First-principles data

triclinic C₁₄H₁₂N₂O₁₀Pd (P-1)
functional: r2SCAN+rVV10
electrons per atom (filled shells, C 2p): 2.4
band centre from the valence band top (filled shells, C 2p): -5.39 eV
electrons per atom (filled shells, O 2p): 4.7
band centre from the valence band top (filled shells, O 2p): -3.77 eV

monoclinic Tl₃Li₂NaBr₆ (C2/m)
functional: r2SCAN+rVV10
electrons per atom (filled shells, Tl 6s): 1.9
band centre from the valence band top (filled shells, Tl 6s): -3.91 eV
electrons per atom (filled shells, Tl 6p): 0.9
electrons per atom (filled shells, Br 4p): 5.5
band centre from the valence band top (filled shells, Br 4p): -1.99 eV

hexagonal Mg₁₇La₂ (P6₃/mmc)
functional: DFT-r2SCAN
electrons per atom (filled shells, La 5d): 3.1
band centre from the Fermi level (filled shells, La 5d): -1.15 eV
electrons per atom (filled shells, La 4f): 0.1
band centre from the Fermi level (filled shells, La 4f): -0.77 eV

tetragonal Al₅Y₄Sr (P4/mmm)
functional: DFT-r2SCAN
electrons per atom (filled shells, Y 4d): 2.2
band centre from the Fermi level (filled shells, Y 4d): -2.11 eV
electrons per atom (filled shells, Al 3p): 2.3
band centre from the Fermi level (filled shells, Al 3p): -2.01 eV

Y3Mg3CuAuAl (P-6)
functional: DFT-r2SCAN
electrons per atom (filled shells, Al 3p): 2.9
band centre from the Fermi level (filled shells, Al 3p): -1.59 eV

rhombohedral UScMg₂O₆ (R3)
functional: r2SCAN+U
electrons per atom (filled shells, Sc 3d): 1.2
band centre from the valence band top (filled shells, Sc 3d): -3.55 eV
electrons per atom (filled shells, U 6d): 1.6
band centre from the valence band top (filled shells, U 6d): -4.29 eV
electrons per atom (filled shells, U 5f): 2.6
band centre from the valence band top (filled shells, U 5f): -1.61 eV

triclinic C₁₈H₁₅N₃O (P-1)
functional: r2SCAN+rVV10
electrons per atom (filled shells, C 2p): 2.8
band centre from the valence band top (filled shells, C 2p): -5.34 eV
electrons per atom (filled shells, H 1s): 0.7
band centre from the valence band top (filled shells, H 1s): -6.46 eV
electrons per atom (filled shells, O 2p): 4.6
band centre from the valence band top (filled shells, O 2p): -3.85 eV

orthorhombic Rh₆TiSc₅ (Cmmm)
functional: DFT-r2SCAN
electrons per atom (filled shells, Sc 3d): 1.8
band centre from the Fermi level (filled shells, Sc 3d): -2.92 eV
electrons per atom (filled shells, Ti 3d): 2.7
band centre from the Fermi level (filled shells, Ti 3d): -2.81 eV
electrons per atom (filled shells, Rh 4d): 8.4
band centre from the Fermi level (filled shells, Rh 4d): -3.18 eV

Ru5RhGa6 (Immm)
functional: DFT-r2SCAN
electrons per atom (filled shells, Ga 4p): 2.0
band centre from the Fermi level (filled shells, Ga 4p): -4.04 eV

tetragonal GaMg₂BaSi (I4mm)
functional: DFT-r2SCAN
electrons per atom (filled shells, Si 3p): 4.0
band centre from the Fermi level (filled shells, Si 3p): -2.11 eV

tetragonal AlGa₄Pd₃Y₂ (P-4m2)
functional: DFT-r2SCAN
electrons per atom (filled shells, Ga 4p): 2.3
band centre from the Fermi level (filled shells, Ga 4p): -2.99 eV
electrons per atom (filled shells, Al 3p): 2.2
band centre from the Fermi level (filled shells, Al 3p): -3.66 eV

monoclinic Zn₂AgCsCl₆ (C2/c)
functional: r2SCAN+rVV10
electrons per atom (filled shells, Cl 3p): 5.7
band centre from the valence band top (filled shells, Cl 3p): -2.56 eV